First-principles data

1. Sn3Cu2AuPd6 [Pmmm, #47]: DFT-r2SCAN density of states within about 0.4 eV of the Fermi level 0.426 states/eV per atom